Computed values

Within r2SCAN, an O atom (bonded to 4 Zn; 3.68 Å from the defect) at interstitial H (charge -1; as a hydroxyl; nearest metals Zn at 2.2 Å, Zn at 2.4 Å, Zn at 2.5 Å, Zn at 2.5 Å and Zn at 2.6 Å) in amorphous In-Zn-O with In:Zn = 1:2 (remark: not checked against measurements; a learned potential made the glass; it may ionize in a larger cell; metals trap two of the electrons, and in HSE06 such forms are almost never as stable as charge +1; includes a lasting rearrangement of the glass; without the cell's charged background, about 0.2 eV higher per unit of positive charge; with the core hole its sign may differ) is found to have an initial-state contribution to the O 1s binding energy shift from the average over O atoms in the defect-free film of 0.10 eV and a change in the atom's initial-state O 1s binding energy on introducing the defect of 0.28 eV.

The etch step Cl2(g) → Cl (on a further Ge) + Cl (on a further Si), with the surface's Ge-Si parted (the first reaction of Cl2 near the Si-Ge dimer bond of (*GeH)(*Si)2SiH) on H/Si0.5Ge0.5(100)-(2×1) at a coverage of one H on each dimer atom (at a site with one Si that starts bonded to H at 1.49, Si at 2.35, Si at 2.36 and Ge at 2.46 Å, 1.22 nm² cell) was studied in HSE06-D3(BJ)//r²SCAN+rVV10 (remark: not checked against measurements; one random arrangement of the alloy), where its energy of adsorption before reaction (negative = favourable) equals -0.26 eV and its reaction energy from separated reactants to product equals -3.17 eV.